Formula, Case, Theory, Remark, "Log10 of the equilibrium fractional coverage by the intact molecule, ignoring reactions (250 °C)"
pristine Cu(111), "tricarbonyl(2,3-dimethylbutadiene)ruthenium adsorbed on a full inhibitor layer of pyridine (bound by pyridine → C5H4N* + ½ H2; 4.7 per nm²), lateral cell area 1.48 nm², under 10 Pa of gas", transition-state theory on optB88-vdW//r2SCAN+rVV10, not checked against measurements; with estimated vibrations, -9.1